DFT results

Crystal	Space group	Case	Functional	Remark	Result
GaN	No. 186	perfect a-type screw dislocation in the basal plane, Burgers vector 1/3⟨11-20⟩, line along ⟨11-20⟩, core structure: shuffle set, in the middle of a six-membered ring, dipole array with cores 16 Å apart	r²SCAN	not checked against measurements	shortest Ga-N bond length at the dislocation core 1.90 Å; maximum Ga–N bond length at the dislocation core 2.14 Å
MoCl2 adsorbed on Si-terminated hexagonal MoSi2(10-11)	-	-	RPBE//rev-vdW-DF2	the same calculation in rev-vdW-DF2 missed its lab check; a bond is so stretched that an adsorbate may be little more than its pieces; some starts fell apart, so it may be short-lived	E_form (ref. Mo(s), HCl(g), H2(g)) -1.45 eV
the reaction CH3CHCH2* → CH2CHCH2* + H* on Rh(111)	-	-	harmonic transition-state theory on optB88-vdW//rev-vdW-DF2	the same calculation in rev-vdW-DF2 missed its lab check on barriers	base-10 logarithm of the forward reaction rate constant in s⁻¹ at 200 °C 8.9; base-10 logarithm of the forward reaction rate constant in s⁻¹ at 300 °C 9.5; base-10 logarithm of the forward reaction rate constant in s⁻¹ at 400 °C 10.0; lg(k_rev/s⁻¹) at 300 °C, site-normalised, unit coverages 6.3; log10 of the reactive sticking probability at 300 °C 0.0
amorphous In-Ga oxide (In:Ga = 3:1)	-	O atom (bonded to 2 In and 1 Ga; 2.69 Å from the defect) at an O vacancy holding one H (charge -1; as H on metal; the missing O was bonded to 3 In and 1 Ga; nearest metals Ga at 1.6 Å, In at 2.3 Å, In at 2.6 Å, In at 3.0 Å and In at 3.6 Å)	r²SCAN	not checked against measurements; a learned potential made the glass; it may ionize in a larger cell; metals trap two of the electrons, and in HSE06 such forms are almost never as stable as charge +1; without the cell's charged background, about 0.2 eV higher per unit of positive charge; with the core hole its sign may differ	initial-state ΔBE(O 1s) vs. the O mean in the defect-free film -0.16 eV; initial-state oxygen 1s core-electron binding energy minus that of the same atom without the defect 0.20 eV
amorphous SiO2 with 4.1 OH per nm²	-	(3-aminopropyl)triethoxysilane adsorbed, 1.45 nm² cell, gas at 10 Pa	transition-state theory on ωB97M-V//r²SCAN+rVV10	not checked against measurements; one patch of a glass that a learned potential made; the slab has a lower form	lg θ_eq for molecular adsorption at 250 °C, with no reactions considered -1.4
amorphous multicomponent oxide with In, Ga and Zn cations in a mole ratio of 5:1:6	-	O atom (bonded to 3 Zn at 1.90 to 1.98 Å), undefected host, quenched structure no. 3	LAK on r²SCAN geometries	such values missed their lab check; a learned potential made the glass	¹⁷O quadrupolar coupling constant C_Q 2.51 MHz
Sn_Ti in a-TiN	-	site average	RPBE on r²SCAN geometries	not checked against measurements; a learned potential made the glass; some hops differ from the host atom's; sites were chosen for an easy hop of the host's atom	dopant–vacancy pair binding energy, adjacent Ti vacancy, positive if attractive 0.33 eV; E_a(vacancy hop) − E_a(Ti self-hop), from barrier difference minus vacancy binding -0.96 eV
zinc-blende Si0.5Ge0.5	-	fluorine-oxygen pair (F_i–O_i), an ordered alloy, charge -1, Cs symmetry, local vibrational mode: the 6th highest of 7 found about its light atoms, in a phonon gap	r²SCAN	its lab check passed, but had no case like this; the defect has a further local mode, which wasn't calculated	isotopic shift in harmonic frequency when the defect's ¹⁶O is replaced by ¹⁸O -0.6 cm-1
one N atom replacing one O atom in amorphous In-Zn oxide (In:Zn atomic ratio 1:1)	-	O site, d(O–In) = 2.10, 2.14, 2.17, 2.18 Å in the pristine structure	HSE06 (relaxed in HSE06)	a learned potential made the glass; not checked against measurements, and a related check on crystals missed; one site in one model	donor level (1+/0) below E_c 0.03 eV; acceptor level (0/1-) below E_c 0.97 eV; transition level (1+/1-) above E_v 1.54 eV; donor level (1+/0) above E_v 2.02 eV; acceptor level (0/1-) above E_v 1.07 eV
amorphous multicomponent oxide with In, Ga and Zn cations in a mole ratio of 3:1:1	-	O atom (neighbours Ga at 1.86 Å (which has 4 O), In at 2.09 Å (5 O), In at 2.17 Å (6 O), In at 2.60 Å (6 O)), undefected host, quenched structure no. 3	LAK ΔSCF on r²SCAN geometries	not checked against measurements; a learned potential made the glass	O 1s core-level binding energy shift relative to the O average in the defect-free film 0.09 eV
beta-N4Si3	-	phosphorus-hydrogen pair (P_Si–H_i), net spin moment: 0 μB for charge 0, 1 μB for charge -1	r²SCAN	it has rearranged away from the named sites; one charge is never the lowest (negative U); this method missed its lab check	acceptor level (0/1-) above E_v 3.76 eV; acceptor level (0/1-) below E_c 1.23 eV
c-Si	-	sulfur–vacancy pair (S_Si–V_Si), charge -1, spin 1/2, about Cs symmetry, nucleus: S with 3 Si at 2.31 Å, part of the defect, 3.76 Å from the atom with the most spin	DD-PBE0 on HSE06 geometries	sensitive to the k-mesh	C_Q(³³S) 23.3 MHz; spin density integrated over the atom's Voronoi cell 0.007 electrons
amorphous indium-gallium oxide (1:5 In:Ga)	-	O atom (bonded to 1 In and 2 Ga; 2.80 Å from the defect) at interstitial H (charge -1; as H on metal; nearest metals Ga at 1.5 Å, Ga at 2.5 Å, In at 2.5 Å, Ga at 3.0 Å and Ga at 3.2 Å)	r²SCAN	not checked against measurements; a learned potential made the glass; usually not the lowest form at this charge; includes a lasting rearrangement of the glass; without the cell's charged background, about 0.2 eV higher per unit of positive charge; with the core hole its sign may differ	initial-state ΔBE(O 1s) vs. the O mean in the defect-free film -0.07 eV; initial-state oxygen 1s core-electron binding energy minus that of the same atom without the defect 0.24 eV
B substitutionals on Si sites at the (101) TB in C54 TiSi2	-	coverage of 1.24 solute atoms per nm², with c the longest axis and a the shortest	r²SCAN	-	shortest B–Si interatomic distance 2.32 Å; shortest B–Ti interatomic distance 2.40 Å; net atomic charge of the B solute from Bader analysis -0.98 e; segregation-induced normal expansion of the grain boundary, relative to the undecorated boundary -0.08 Å
substitutional Cl on the Si site at the Si-terminated CoSi2(111)/N-terminated WC-type TaN(0001) coincidence interface	-	solute occupying the most compressed Si site, one per 0.86 nm², surface cells matched 7:12, rotated by 10.9°, TaN strained -2.2% and -2.2%	r²SCAN	not checked against measurements; an idealized interface, with no sites tried inside the TaN; a lower structure may exist; the clean interface may be only metastable; the solute relaxes over 1 Å off that site	ΔE_seg from a substitutional site in bulk CoSi2 (negative = attractive) 0.91 eV
lone Ru adatom on the Ni-alloyed Ta(110) surface, with Ni in 25% of top-layer sites	-	-	transition-state theory on RPBE with PBEsol's prefactor	not checked against measurements; the added element's arrangement is assumed; the prefactor is assumed, and may be tenfold off	adatom-surface atom exchange rate per path at 25 °C 1.3e+08 s⁻¹; adatom-surface atom exchange rate per path at 100 °C 9.9e+08 s⁻¹; adatom-surface atom exchange rate per path at 250 °C 9.9e+09 s⁻¹; adatom-surface atom exchange rate per path at 400 °C 3.6e+10 s⁻¹
reaction CNH* → NH* + C* on Si-terminated TiSi(210) (axes b < c < a)	-	-	rev-vdW-DF2	this method missed its lab check	transition-state energy relative to the adsorbed reactant 1.24 eV
an extra Cl atom in amorphous WN	-	in one cell, at the most stable site, with nearby atoms W 2.44, W 2.47, W 2.48, N 2.63, N 2.70, N 2.79, W 3.00 Å away, without zero-point energy	PBEsol on rescaled r²SCAN geometries	not checked against measurements; a most stable site has a host atom moved to another place, and a lower one may have been missed; a learned potential made the glass	solution energy per atom at the most stable site relative to Cl2 gas 0.07 eV
gas-phase reaction GaH2(CF3) → GaH(CF3) + H	-	-	CCSD(T)//PBE0-D3(BJ)	not checked against measurements	reaction enthalpy for bond cleavage at 298 K 342.2 kJ mol⁻¹
amorphous InGaZnO4 (a-InGaZnO4)	-	Ga atom (with a share of the trapped electrons; neighbours O at 1.93, 1.94, 2.07 and 2.31 Å; nearest metal Ga at 2.49 Å; 4.91 Å from the defect) at an O vacancy holding one H (charge -1; as H on metal; the missing O was bonded to 2 Ga and 1 Zn; nearest metals Ga at 1.9 Å, Zn at 2.1 Å, Ga at 2.7 Å, Ga at 3.1 Å and Zn at 3.4 Å)	r²SCAN	such values missed their lab check; a learned potential made the glass; it may ionize in a larger cell; metals trap two of the electrons, and in HSE06 such forms are almost never as stable as charge +1; the sign means little, as η is near 1	⁷¹Ga NMR quadrupolar coupling parameter C_Q 16.6 MHz; asymmetry parameter of the nuclear quadrupole interaction 0.94
A-La2O3	-	vacancy-hydrogen pair (V_La–H_i), most stable configuration of each charge state	r²SCAN	the pair may not be bound; not checked against measurements	algebraically smallest eigenvalue of P_ij, the elastic dipole tensor, in the -4 charge state with E_F at the valence-band edge (positive if the crystal expands) 6.2 eV; intermediate principal component of the defect elastic dipole in charge state -4, Fermi energy at the valence-band maximum, positive for a defect that expands the host 21.0 eV; largest principal value of the elastic dipole tensor in charge state -4 with the Fermi level at the VBM (positive for lattice expansion) 21.2 eV
MgO	Fm-3m	vacancy of Mg next to a vacancy of O, charge -1, spin 1/2, about C4v symmetry	HSE	-	total magnesium spin population 0.76 electrons; total oxygen spin population 0.24 electrons
the gas-phase reaction Nb(CH3)3Cl2 → Nb(CH3)3Cl + Cl	-	-	a collision-limit estimate on ωB97M-V//PBE0-D3(BJ) with Lindemann falloff	not checked against measurements	log10 of an upper bound on the rate constant in s⁻¹ at 300 °C, in 100 Pa of N2 -14.7
an adlayer of AlF on Al-terminated Al3Ti(110)	-	1.4 nm² cell	r²SCAN+rVV10//rev-vdW-DF2	not checked against measurements	average chemisorption or physisorption energy per adsorbate at 0.7 per nm², negative if bound -2.32 eV; average chemisorption or physisorption energy per adsorbate at 2.1 per nm², negative if bound -2.41 eV; average chemisorption or physisorption energy per adsorbate at 6.4 per nm², negative if bound -2.42 eV; average chemisorption or physisorption energy per adsorbate at 8.6 per nm², negative if bound -2.44 eV